* KFeMo2O8 in #15: r2SCAN+U shear modulus 13 GPa, Young's modulus 34 GPa
* Y5BiTe5 in Cm: r2SCAN+rVV10 shear modulus 33 GPa, Young's modulus 80 GPa
* CsCu3S2 in P-3m1: r²SCAN shear modulus 9 GPa, Young's modulus 24 GPa
* Ca6Mg2Cd in #136: r2SCAN+rVV10 shear modulus 16 GPa, Young's modulus 39 GPa
* CrPd5As in P4/mmm: r²SCAN shear modulus 59 GPa, Young's modulus 157 GPa
* GdMgPt in #189: r²SCAN shear modulus 29 GPa, Young's modulus 77 GPa
* Hf3Cu2Ga3 in #63: r²SCAN shear modulus 81 GPa, Young's modulus 203 GPa
* Sr2SiS4 in #11: r²SCAN shear modulus 18 GPa, Young's modulus 48 GPa
* CuNiS2 in R3m: GGA-PBEsol shear modulus 30 GPa, Young's modulus 83 GPa
* AgIn3P2Se2 in #115: r2SCAN+rVV10 shear modulus 20 GPa, Young's modulus 54 GPa
* BiGaTe in #62: r2SCAN+rVV10 shear modulus 19 GPa, Young's modulus 47 GPa
* ZrHg in #123: r2SCAN+rVV10 shear modulus 52 GPa, Young's modulus 135 GPa
* Ta4Ni3 in P6/mmm: GGA-PBEsol shear modulus 125 GPa, Young's modulus 318 GPa
* Ti7Nb8FeC16 in #2: r²SCAN shear modulus 199 GPa, Young's modulus 481 GPa
* CaTa3S6 in #193: r²SCAN shear modulus 47 GPa, Young's modulus 115 GPa
* ThNiSn in F-43m: r²SCAN shear modulus 53 GPa, Young's modulus 136 GPa